Crystal, Space group, Method, Bulk modulus B [GPa]
orthorhombic Hf₅ZrAuSn, "Pmm2, no. 25", PET-OMat-S (machine-learned potential), 118
Ti4N, Cmmm, HSE06 hybrid DFT, 163
cubic NiIr₃, "Pm3̄m, no. 221", DFT (PBEsol), 338
rhombohedral ZrSHCl, "R3m, no. 160", DFT-LDA, 55
monoclinic Cd₃HgZn₂Se₆, "Cm, no. 8", Stillinger-Weber (force field), 58
orthorhombic Zn₃TeS₂, "I2₁2₁2₁, no. 24", DFT (PBEsol), 73
trigonal Co₂Al₃, "P3̄m1, no. 164", DFT (PBEsol), 150
tetragonal Rh₅PtAu₂Zn₄, "I4/mmm, no. 139", DFT (PBEsol), 207
trigonal Be₃Zn₅S₈, "P3m1, no. 156", PET-OMat-S (machine-learned potential), 75
tetragonal Li₂HgSiSe₄, "I4̄2m, no. 121", DFT (PBEsol), 38
tetragonal W₂GaP, "P4mm, no. 99", PET-OMAD-S (machine-learned potential), 196
rhombohedral RhCo₂Al₄, "R3̄m, no. 166", DFT (PBEsol), 161